Simulation summary

zinc blende Al0.75Sc0.25N with Ge on 6.25% of the cation sites and compensating vacancies on 2.08% of the cation sites (stress-free, one quasi-random Al32Sc12Ge3N48 cell) was studied in r2SCAN+rVV10, where its effective coordination number of N equals 3.7 and its mean bond length of N equals 1.929 Å.

The reaction Si-C + H2 → Si-H + H-C of one molecule with one Si-C bond in hydrogenated amorphous silicon carbonitride (a-SiCN:H, 39 at.% H, Si36N22C28H54 cell) (Si–C scission at a site chosen as representative, 1.85 Å bond, target Si bound to 1 H, 1 N and 2 C, leaving-group C to 1 H and 3 Si at 106°, 110° and 116° to the cleaved bond) was studied in r2SCAN+rVV10 (remark: this method missed its lab check on reaction energies; the glass is a bond-switching model), where its reaction energy (from the free gas and the empty glass, negative if favourable) equals 1.56 eV.

the gas-phase reaction CH3NHCH2CH2N(CH3)CH3 → CH3NHCHCH2 + HN(CH3)2 was studied in PBE0-D3(BJ) (remark: the same calculation in ωB97M-V missed its lab check on main-group barriers), where its activation enthalpy at 298 K (one step) equals 253.4 kJ/mol and its activation entropy at 298 K and 1 bar (one step) equals -6 J/(mol K).

gaseous CF2BrCF2Br (name: 1,2-dibromotetrafluoroethane) was studied in ωB97M-V//ωB97X-D3(BJ), where its change in the cation's energy on relaxing from the neutral's geometry equals -0.95 eV.

A gain peak (mostly the Ge-H stretch of GeH bonded to three Ge) in the infrared difference spectrum (after less before, reacting groups only, field normal to the surface, 20 cm-1 line width) of the step Si2H6(g) → Si2H5* + H* (at neighbouring atoms of two dimers in one row (bare Ge and bare Ge)) on clean Ge(001)-2×1 (2.6 nm² cell) was studied in r2SCAN+rVV10 (remark: not checked against measurements; this method's intensities are noisy on Si and Ge, and weak ones by twofold or more; the product may have lower forms), where its infrared intensity gained (per cell, as that of one line of the same height) equals 23 km/mol.

Within rev-vdW-DF2//r2SCAN+rVV10, the reaction MoO2Cl2 → MoO2Cl* + Cl* on hydroxylated m-HfO2(-111) (2.3 terminal OH/nm², 2.3 bridging OH/nm²) (A = 1.31 nm² per cell) (remark: not checked against measurements; other bonds change too) is found to have a reaction energy (from the separated reactants to the adsorbed products) of -1.84 eV.

Within RPBE on r2SCAN geometries, Rh interstitial in a-Ta39Al14N47 (relaxed from the largest voids, site-averaged) (remark: the same calculation in r2SCAN missed its lab check; a learned potential made the glass; a lower path may be missing; single hops understate the barrier to diffusion) is found to have a barrier of the easiest single hop of 1.21 eV and a solution energy at the easiest hop's saddle (against bulk Rh) of 1.93 eV.

Within B3LYP-D4/C-PCM, the third transition state in the aqueous cleavage of the Si-H bond of Si(GeH3)2(OH)-H (a cluster model of SiGe) by F⁻ (3 further explicit waters, etchant at 1 mol/L, associative path; at this point: 2 H transfers) is found to have a Si-H distance (bond to the leaving group) of 4.885 Å and a magnitude of the imaginary frequency of 972 cm-1.

Within DD-PBE0 on HSE06 geometries, a vacancy of O next to interstitial H in hexagonal La2O3 [P-3m1] (charge -2, spin 3/2, on the O site with 4 La at a mean 2.39 Å, about C3v symmetry, nucleus: La with 7 O at 2.35 to 2.86 Å and 1 H at 2.44 Å, 6.07 Å from the atom with the most spin) (remark: the ground state is unsure) is found to have a net spin on the atom (in its Voronoi cell) of 0.017 electrons.

Within HSE06 (partly with r2SCAN force constants) + T-matrix and Boltzmann transport, substitutional nitrogen (NSi) in diamond cubic Si [No. 227] (off-centre N configuration, q = -1, n_def = 1 × 10^20 cm^-3, phonon–electron scattering omitted) (remark: the same calculation in r2SCAN missed its lab check on dopants that give free carriers; from a small supercell, whose images affect the defect strongly) is found to have a reduction of the lattice thermal conductivity at 300 K of 58 % and an added thermal resistivity at 300 K of 8.0 m K/kW.

Within transition-state theory on rev-vdW-DF2//r2SCAN+rVV10, the reaction OH* + OctPO3H2 → C8H18O3P* + H2O (OctPO3H2 = octylphosphonic acid) on a-SiO2 slab with 4.1 surface OH per nm² (2.90 nm² supercell, gas pressure 10 Pa) (remark: this method missed its lab check on sticking probabilities; one patch of a glass that a learned potential made; the slab has a lower form; with estimated vibrations) is found to have a Arrhenius activation energy of the reaction from the adsorbed state (250 °C) of 0.96 eV, a log10 of the rate constant of the reaction from the adsorbed state in s⁻¹ (250 °C) of 2.5, a log10 of the reverse rate constant in s⁻¹ (250 °C) of 7.7 and a log10 of the reaction probability per collision (250 °C) of -3.2.

breakdown of Al(CH3)3Br already adsorbed on Al/Sc-terminated Al3Sc(111) into Al(CH3)2Br* and CH3* was studied in optB88-vdW//rev-vdW-DF2 (remark: this method puts whole depositions too far uphill; an adsorbate has partly split), where its reaction energy (each species adsorbed separately) equals -0.45 eV.

Within r2SCAN-D4/SMD//B3LYP-D4, the breaking of the Si-Ge bond in a cluster model of SiGe, Si(GeH3)(OH)2-GeH3, on reaction with HF2⁻ in the aqueous phase (associative pathway, 3 additional explicit waters, etchant concentration 1 mol/L) (remark: this method missed its lab check; ωB97M-V's barriers for Ge and SiGe are far above those from measured etch rates) is found to have a Gibbs energy barrier at 25 °C (largest rise from the reactants or any minimum reached first) of 47.6 kJ/mol and a log10 of the Eyring rate per bond in s⁻¹ (25 °C, 1 mol/L of etchant) of 4.5.

the gas-phase reaction Mo(CO)5 + SiF(OH)(OSiH3)2 → MoH(OSiF(OSiH3)2)(CO)5 (second reactant: a molecular model of a silanol beside a fluoride; surface modeled: silica) was studied in transition-state theory with Eckart tunneling on r2SCAN-D4//ωB97X-D3(BJ) (remark: not checked against measurements), where its log10 of the rate constant in cm³ molecule⁻¹ s⁻¹ (100 °C, high-pressure limit) equals -25.2, its log10 of the rate constant in cm³ molecule⁻¹ s⁻¹ (200 °C, high-pressure limit) equals -23.5, its log10 of the rate constant in cm³ molecule⁻¹ s⁻¹ (300 °C, high-pressure limit) equals -22.3 and its log10 of the rate constant in cm³ molecule⁻¹ s⁻¹ (400 °C, high-pressure limit) equals -21.4.

C on O's site in monoclinic ZrO2 [P21/c] (charge +3, spin 1/2, on the O site with 3 Zr at a mean 2.09 Å, about C1 symmetry, nucleus: O with 4 Zr at 2.11 to 2.32 Å, 4.22 Å from the atom with the most spin) was studied in HSE06, where its isotropic ¹⁷O hyperfine coupling a equals -6.78 MHz, its axial ¹⁷O hyperfine coupling b (A∥ = a + 2b) equals -2.11 MHz, its quadrupole coupling eQVzz/h of ¹⁷O equals 0.73 MHz, its field-gradient asymmetry η equals 0.83, its net spin on the atom (in its Voronoi cell) equals 0.014 electrons and its net s spin on the atom (in its PAW sphere) equals 0.001 electrons.

Within HSE06 on r2SCAN geometries, an extra Cu atom in amorphous ZrSiO4 (charge +1, Fermi level at mid-gap, mean over cells' lowest sites) (remark: not checked against measurements; a learned potential made the glass) is found to have a solution energy (against a free Cu atom) of -3.12 eV.

The reaction [C5H7O2]* + MoCl5 → Cl* + [C5H7O2]MoCl4* at a full inhibitor layer of acetylacetone (enol) (bound by Hacac → C5H7O2* + ½ H2; 3.3 per nm²) on clean Mo(110) (1.54 nm² supercell, gas pressure 10 Pa) was studied in transition-state theory on rev-vdW-DF2//r2SCAN+rVV10 (remark: not checked against measurements; each molecule is taken to wait as the bound ion; from a constrained structure, not a true saddle; the adsorbed precursor is ionized, so this holds only at about one per cell; with estimated vibrations), where its Arrhenius activation energy of the reaction from the adsorbed state (400 °C) equals 1.44 eV, its log10 of the rate constant of the reaction from the adsorbed state in s⁻¹ (400 °C) equals 1.2 and its log10 of the forward rate per site in s⁻¹, ignoring the reverse reaction (400 °C) equals -1.6.

interstitial hydrogen near the 4H-SiC(1-100)/SiO2 interface (5.6 Å inside a-SiO2 from interface 2, coordinated by 1 O (q = +1) or 1 Si (q = -1)) was studied in HISS (remark: one site in one model; the H stays a proton, with its electrons on the stack's own atoms; the same calculation in HSE06 missed its lab check), where its effective correlation energy U (charge 0) equals -1.25 eV.

Within rev-vdW-DF2, Rh(C2H5)F5 adsorbed on Rh(111) (remark: this method missed its lab check; some starts fell apart, so it may be short-lived) is found to have a formation energy (against Rh(s), CH4(g), HF(g) and H2(g)) of 3.25 eV.

An ordered monolayer of the thiol C12H10S (R-SH → RS* + ½ H2, R = biphenyl-4-yl) on clean Cu(111) (packing density 5.21 molecules/nm², 2 per supercell) was studied in rev-vdW-DF2 (remark: this kind of calculation missed its lab check; without the metal adatoms that real thiolates bind), where its monolayer thickness (from the uncoated surface's top atom to the molecules', not counting H) equals 10.4 Å.

a near-interface Ge dangling bond with three O back-bonds at GeO2/Ge(001) (3.7 Å into the amorphous GeO2 from interface 2, total charge 0, reaction: Ge-H + H′2 → Ge-H′ + HH′) was studied in HISS (remark: one path at one site in one model; not checked against measurements), where its forward barrier equals 3.42 eV.

Ga adatom on a free-standing 1H-MoSe2 monolayer containing a single top-layer Se vacancy (at the highest point of the minimum-energy path through the sheet) was studied in r2SCAN+rVV10, where its height above the sheet's mid-plane equals -0.44 Å, its Bader charge of Ga equals 0.24 e, its Hirshfeld moment of Ga equals 0.01 μB, its net spin moment equals 1 μB, its shortest Ga-Se distance equals 2.28 Å and its shortest Ga-Mo distance equals 2.30 Å.

Within r2SCAN, an O atom (bonded to 2 In and 1 Ga; to 2 In, 1 Ga and 1 Zn without the defect; 2.47 Å from the defect) at an O vacancy holding two H (charge +2; as one H on metal and a hydroxyl; the missing O was bonded to 3 In and 1 Ga; nearest metals In at 2.2 Å, In at 2.2 Å, In at 2.3 Å, Ga at 2.4 Å and In at 3.1 Å) in amorphous In-Ga-Zn oxide (In:Ga:Zn = 4:1:1) (remark: such values missed their lab check; a learned potential made the glass) is found to have a quadrupole coupling C_Q of ¹⁷O of 4.83 MHz and a field-gradient asymmetry η of 0.29.

Mn on Hf's site in HfZrO4 [Pc] (net spin 4 μB at charge -1 and 5 μB at charge -2) was studied in HISS (remark: such values missed their lab check), where its relaxation energy (charge -1, from the geometry of charge -2) equals 1.55 eV, its Huang Rhys factor (charge -1, from the geometry of charge -2) equals 34, its effective phonon energy (charge -1, along the -1/-2 configuration coordinate) equals 41 meV, its relaxation energy (charge -2, from the geometry of charge -1) equals 1.71 eV, its Huang Rhys factor (charge -2, from the geometry of charge -1) equals 43 and its effective phonon energy (charge -2, along the -1/-2 configuration coordinate) equals 36 meV.